crystal	symmetry	system	experimental value	functional	result
2H-SiC	-	-	band gap = 3.3 eV (2H)	DD-r2SCANH	calculated E_gap 3.53 eV
rhombohedral La6Mg2P3S4	#166	-	-	r2SCAN+rVV10	spectral width of the transparent region above the lowest plasmon frequency 0.00 eV; spectral bandwidth of optical hyperbolicity 0.21 eV; C* value in CIELAB colour space 17; CIELAB L* 44; CIELAB red–green component 3; colour coordinate b* -16
ZnO2	Pa-3	-	-	r2SCAN+rVV10	total magnetic moment per atom 0.00 μB per atom
CuHg2CdGaTe5	C2221	temperature: 300	-	r2SCAN+rVV10	κL along the highest-κ direction at room temperature (r2SCAN, BTE) 0.91 W m⁻¹ K⁻¹; mean κ_lat at room temperature with no phonon–isotope scattering (r2SCAN phonon BTE) 0.75 W m⁻¹ K⁻¹; four-phonon contribution to the total scattering rate of heat-carrying phonons at room temperature (dispersion-corrected r2SCAN) 30 %; phonon MFP at 50% of cumulative κL at room temperature from the Boltzmann transport equation with r2SCAN 8.0 nm; a-axis lattice thermal conductivity at room temperature (r2SCAN, phonon BTE) 0.83 W m⁻¹ K⁻¹; lattice thermal cond. κ_latt ∥ b (T = 300 K, r2SCAN, Boltzmann eq.) 0.51 W m⁻¹ K⁻¹
orthorhombic GePS	#17	-	-	r2SCAN	B0 20 GPa
hexagonal Li2Te	#194	-	Li2Te (Fm-3m): formation enthalpy = -355.64 kJ/mol (298.15 K)	r2SCAN+rVV10	enthalpy of formation -1.07 eV atom⁻¹
MgSnAsP	I212121	-	-	HSEsol, of the electrons alone, at long wavelengths	birefringence 0.097; index of refraction 2.925
Zn3In3Sn2P6	I-43m	-	-	r2SCAN	volume 23.6 Å3/atom
cubic ScTiRuIr	#216	-	-	r2SCAN	B0 203 GPa
CuZn2	Cmcm	-	CuZn2 (phase not stated): formation enthalpy = -10.4 kcal/mol (298 K)	r2SCAN+rVV10	enthalpy of formation -0.09 eV atom⁻¹
La2InF	P4/nmm	-	-	r2SCAN	enthalpy of formation -1.71 eV atom⁻¹
tetragonal Li6Cd5SnSb4	#82	(210) surface	-	r2SCAN+rVV10	electron work function 4.34 eV